Computed values

1. rock-salt-structured MgO with Mg-site Be substitution (6 in 16 f.u.), one SQS supercell, lattice and ions fully relaxed: HSE06 on r2SCAN+rVV10 geometries (remark: not checked against measurements; the rock-salt cell is probably only metastable; the rock-salt cell is far from its ideal form) energy with respect to 0.625 rock-salt MgO + 0.375 wurtzite BeO 390.9 meV per formula unit